rhombohedral barium stannate (R-3), (11-20) face, 11.4 Å thick by HSE06 -> mean NN distance 2.138 Å, film thickness t from the outermost nuclear positions 10.67 Å, closest atom–atom distance 1.948 Å
ZrTiN (C2/m), (010) surface, 6.3 Å film by r2SCAN -> workfunction 3.12 eV
Cd7Se6Te (R3m), neutral Cd interstitial, 42-atom cell, from the pure elements by PBEsol+D3(BJ) (remark: doubtful: it includes the strain energy of another functional's geometry) -> E_f 1.44 eV
monoclinic In6PAs2Sb3 (Cm), Vac_In (q = 0) (site 4 of 6), supercell of 24 atoms by r2SCAN -> mean radial displacement of the defect's first coordination shell (positive outward) -0.153 Å, largest host-atom relaxation distance 0.440 Å
rhombohedral CaSrPI (R3m) by HSE06 -> formation enthalpy -1.58 eV per atom
In7N2P3As2 (Cm), Sn substituting for As (site 1 of 2), 25% Sn by SOGGA (remark: doubtful) -> total spin magnetic moment of the cell 0.303 μ_B, largest atomic spin magnetic moment 0.059 μ_B
Au3Sb2 (P-3m1), (10-11) surface, 9.5 Å film by PBEsol -> calculated VBM–CBM gap 0.00 eV
Ag5Se4 (I4/m), Sb substituting for Ag (6-fold site), 1 in 15 by PBEsol -> lattice parameter c 4.185 Å, average distance from the dopant site to its 6 nearest neighbors 2.882 Å, relative change in volume per atom 0.560 %